Computed values

AgCu2SbS4 (I-42m), electrons; HSE06+SOC; highest power factor normalised by the relaxation time at 300 K 4.0 ×10¹⁰ W/(m K² s); highest power factor normalised by the relaxation time at 600 K 12 ×10¹⁰ W/(m K² s); highest power factor normalised by the relaxation time at 900 K 20 ×10¹⁰ W/(m K² s)
rubidium pentahydrogen diphosphate (C2/c, No. 15), holes; HSE06+SOC (remark: The holes are so heavy that they may hop rather than move in bands, which the calculation assumes); highest power factor normalised by the relaxation time at 300 K 5.4 ×10¹⁰ W/(m K² s); highest power factor normalised by the relaxation time at 600 K 5.3 ×10¹⁰ W/(m K² s); highest power factor normalised by the relaxation time at 900 K 5.4 ×10¹⁰ W/(m K² s)
F2O6P2Zr (P-3m1, No. 164), electrons; r2SCAN+SOC; highest power factor normalised by the relaxation time at 300 K 8.4 ×10¹⁰ W/(m K² s); highest power factor normalised by the relaxation time at 600 K 17 ×10¹⁰ W/(m K² s); highest power factor normalised by the relaxation time at 900 K 26 ×10¹⁰ W/(m K² s)
BeCd3Te4 (P-43m, No. 215), holes; HSE06+SOC; highest power factor normalised by the relaxation time at 300 K 6.9 ×10¹⁰ W/(m K² s); highest power factor normalised by the relaxation time at 600 K 19 ×10¹⁰ W/(m K² s); highest power factor normalised by the relaxation time at 900 K 35 ×10¹⁰ W/(m K² s)
Ba2ZnTeO6 (R-3m), electrons; HSE06+SOC; highest power factor normalised by the relaxation time at 300 K 2.7 ×10¹⁰ W/(m K² s); highest power factor normalised by the relaxation time at 600 K 7.5 ×10¹⁰ W/(m K² s); highest power factor normalised by the relaxation time at 900 K 13 ×10¹⁰ W/(m K² s)
Rb2UO2Cl4·2H2O (P-1, No. 2), electrons; r2SCAN+SOC (remark: The electrons are so heavy that they may hop rather than move in bands, which the calculation assumes); highest power factor normalised by the relaxation time at 300 K 0.20 ×10¹⁰ W/(m K² s); highest power factor normalised by the relaxation time at 600 K 0.11 ×10¹⁰ W/(m K² s); highest power factor normalised by the relaxation time at 900 K 0.080 ×10¹⁰ W/(m K² s)
PSbSr2Zn (Cmc21, No. 36), holes; r2SCAN+SOC (remark: The undoped crystal's own electrons and holes change the coefficient by 10 μV/K or more up to 10¹⁸ per cm³ at 600 K and up to 10¹⁹ at 900 K, and the second set's often at heavier doping and lower temperature too. Those values hang on the gap, and on giving electrons and holes the same relaxation time. r2SCAN usually makes a gap too narrow. HSE06 gives these bands a gap of 0.62 eV); highest power factor normalised by the relaxation time at 300 K 3.0 ×10¹⁰ W/(m K² s); highest power factor normalised by the relaxation time at 600 K 8.0 ×10¹⁰ W/(m K² s); highest power factor normalised by the relaxation time at 900 K 14 ×10¹⁰ W/(m K² s)
Cu3TaTe3Se (R3m), holes; HSE06+SOC; maximum PF/τ at 300 K with a Seebeck coefficient of at least 100 μV/K in magnitude 2.5 ×10¹⁰ W/(m K² s); maximum PF/τ at 600 K with a Seebeck coefficient of at least 100 μV/K in magnitude 10 ×10¹⁰ W/(m K² s)